Calculated properties

1. hydroxylated monoclinic HfO2(001), with 7.6 bridging OH per nm², then modified (OH replaced by Cl: 0.9 per nm²), recoil ejection of HfCl from the surface, kick along the outward normal to the group HfCl as a whole with ligands that it shared with its neighbours, which has 5 Hf-O and 1 Cl-Hf bonds to the surface and whose Hf lies 1.80 Å below the highest atom, 1.06 nm² cell at 0 K, one trajectory after a recoil of 18.21 eV, the departing fragment being the kicked atoms with any ligands that hung on them, less any that have broken away: r2SCAN molecular dynamics (remark: may be off, as the trajectory didn't conserve energy well) E_kin,n of the outgoing fragment at 140.8 fs 2.55 eV, E_kin,n of the outgoing fragment at 172.3 fs 2.57 eV, E_kin,n of the outgoing fragment at 205.3 fs 2.24 eV, E_kin,n of the outgoing fragment at 242.83 fs 1.75 eV, E_kin,n of the outgoing fragment at 283.3 fs 1.66 eV, E_kin,n of the outgoing fragment at 322.3 fs 1.73 eV